otherwise H-covered Si(110), reaction AsH3(g) → AsH2* + H* (dissociative adsorption) at two bonded surface atoms (bare Ge and bare Ge), 1.25 nm² cell; transition-state theory on RPBE//r2SCAN+rVV10 (remark: r2SCAN+rVV10 missed its lab check on barriers); log10 of the reaction rate per free site in s⁻¹ from the gas at 1 Torr and 400 °C -2.5; log10 of the reaction rate per free site in s⁻¹ from the gas at 1 Torr and 600 °C -1.3; log10 of the reaction rate per free site in s⁻¹ from the gas at 1 Torr and 800 °C -0.5; log10 of the reaction rate per free site in s⁻¹ from the gas at 1 Torr and 1000 °C 0.1